Crystal & Case & Theory & Remark & Energy relative to 0.75 rock-salt MgO + 0.25 rock-salt CaO [meV per formula unit] \\
\hline
a (110) superlattice of rock-salt MgO and CaO & 3 and 1 cation planes in turn, stress-free & HSE06 on r²SCAN+rVV10 geometries & not checked against measurements & 202.7 \\